First-principles data

- LaAlO₃ (amorphous), reaction Al-O + H2O → Al-OH + H-O of one molecule with one Al-O bond, at one 1.76 Å bond picked for a low transition state and for a low product, with the attacked Al bonded to 4 O, and the leaving O to 2 Al and 1 La at angles of 95° and 121° to the bond: r²SCAN on r²SCAN+rVV10 geometries (remark: not checked against measurements; a learned potential made the glass; other bonds change too; the search is unsure in glasses with a metal; the energy may include a settling of the glass) pre-reaction complex (PRC) formation energy from the free gas molecule and the empty glass host -0.16 eV
- a-In–Ga–Zn–O with cation ratio In:Ga:Zn = 3:1:2, O atom (bonded to 1 In, 1 Ga and 1 Zn; to 2 In, 1 Ga and 1 Zn without the defect; 3.42 Å from the defect) at interstitial H (charge -1; as H on metal; nearest metals Zn at 1.6 Å, Zn at 1.8 Å, Zn at 3.0 Å, Zn at 3.6 Å and Ga at 3.7 Å): r²SCAN (remark: such values missed their lab check; a learned potential made the glass; usually not the lowest form at this charge; includes a lasting rearrangement of the glass) ¹⁷O quadrupole coupling C_Q (eQV_zz/h) 3.32 MHz, asymmetry ηQ of the quadrupole coupling tensor 0.74
- (101̄0) surface of β-Si₃N₄ terminated by NH₂ (4.5 nm⁻²) and NH (4.5 nm⁻²), etch step (*N)3Si(NH2) + HF(g) + H2O(g) → (*N)3SiF + H2O(g) + NH3(g) (HF replacing NH2, with H2O as the proton's relay), 1.32 nm² surface cell: r²SCAN+rVV10 (remark: not checked against measurements) energy of reaction for infinitely separated reactants and products -0.97 eV, reaction energy from separated reactants to separated products at the most favorable site found -1.13 eV, adsorbed product complex energy with respect to the isolated reactants -2.05 eV
- amorphous InGaZnO4 (cooled at 270 K/ps), Ga atom (neighbours O at 1.88, 1.88, 1.92 and 2.05 Å; H at 1.68 Å; nearest metal Zn at 3.12 Å; 1.68 Å from the defect) at an O vacancy with one H 2.3 Å away (charge -1; as H on metal; the missing O was bonded to 2 In and 2 Zn; the metals nearest to the vacant site are Zn at 1.6 Å, In at 1.8 Å, Zn at 1.9 Å, In at 2.3 Å and Ga at 3.4 Å): LAK on r²SCAN geometries (remark: such values missed their lab check; a learned potential made the glass; it may ionize in a larger cell; metals trap two of the electrons, and in HSE06 such forms are almost never as stable as charge +1) ⁷¹Ga quadrupole coupling constant (C_Q) 19.2 MHz, asymmetry ηQ of the quadrupole coupling tensor 0.39
- (V_O + 2F) defect near the interface of Al₂O₃ with the Si(001) substrate, 0.2 Å deep in a-Al₂O₃ from interface 1 (top (001) surface of Si): r²SCAN (remark: one site in one model; not checked against measurements) passivation energy E_pass vs. molecular F₂ (EF = Ev + Eg/2 of Si, exothermic if negative) -8.19 eV, passivation reaction energy (negative if exothermic) from 2 HF, releasing H2 (Fermi level at mid-gap of Si) -2.56 eV
- the gas-phase protolysis Cu(P(CH3)3)(acac) + CH3OH → Cu(P(CH3)3)(CH3O) + Hacac, Hacac: acetylacetone (enol), acac: acetylacetonate: PW6B95-D3(BJ)//ωB97X-D3(BJ) (remark: the same calculation in ωB97M-V missed its lab check on transition metals' reaction enthalpies) molar reaction enthalpy ΔrH at T = 298 K 83.1 kJ/mol
- rhombohedral bismuth(III) selenide, Br-for-Se substitution, 6c site, 3 Bi neighbors, mean distance 2.85 Å, chemical potentials giving the lowest formation energy: Δμ(Br) = -1.17 eV, Δμ(Se) = -0.73 eV (elemental references): r²SCAN+rVV10 with HSE06 band edges (remark: not checked against measurements) E_f(q = +1, EF = E_VBM) -0.47 eV, energy of defect formation with the Fermi level at the gap centre -0.07 eV
- α-SiO₂ (cristobalite) (101) functionalized with 4.9 NH₂ groups per nm², etch step (*O)SiF3 + HF(g) + HF(g) → *OH + HF(g) + SiF4(g) (HF breaking the last Si-O back bond, with a second HF as the proton's relay; once the site has reacted with 2 HF), 1.63 nm² surface cell: r²SCAN+rVV10 (remark: not checked against measurements; the surface is metastable, as it has a lower form) energy of reaction for infinitely separated reactants and products 0.11 eV, reaction energy from separated reactants to separated products at the most favorable site found -0.06 eV, adsorbed product complex energy with respect to the isolated reactants -1.06 eV
- bare In₀.₅Ga₀.₅As (110) substrate, O atom (bonded to O, and to As of the surface) of intact adsorbed O3, surface coverage 0.69 nm⁻²: HSE06 ΔSCF on r²SCAN+rVV10 geometries (remark: not checked against measurements; the alloy is an ordered stand-in; at best metastable, as a reacted form is lower; less sure, as electrons probably drifted into a level that the hole pulls down) O 1s core-level shift with respect to O bound to another O in gaseous O₃ -5.08 eV
- adsorbed CHOH on Ir(111) with preadsorbed PF₃ at 2.9 per nm², surface cell area 1.03 nm²: r²SCAN+rVV10//rev-vdW-DF2 (remark: the same calculation in rev-vdW-DF2 missed its lab check on clean surfaces) formation energy relative to CH₄(g), H₂O(g) and H₂(g) 0.98 eV, E_ads − E_ads(clean surface), positive if weaker 0.01 eV
- interstitial Ni in PSG, P/Si = 0.125, net charge 0, mean of per-cell minimum-energy sites: r²SCAN+rVV10 on r²SCAN geometries (remark: not checked against measurements; the glass is a bond-switching model) solution energy with bulk nickel as the reference state 2.29 eV, solution energy with a gas-phase Ni atom as reference -2.56 eV
- a-In–Ga–Zn–O with cation ratio In:Ga:Zn = 2:3:1, O atom (bonded to 3 In and 1 Ga; to 2 In and 1 Ga without the defect; 3.88 Å from the defect) at an O vacancy (charge +2; the missing O was bonded to 2 In, 1 Ga and 1 Zn; nearest metals In at 2.1 Å, Ga at 2.2 Å, In at 2.3 Å, Zn at 2.6 Å and In at 3.2 Å): LAK on r²SCAN geometries (remark: such values missed their lab check; a learned potential made the glass; the sign means little, as η is near 1) ¹⁷O quadrupole coupling C_Q (eQV_zz/h) -3.87 MHz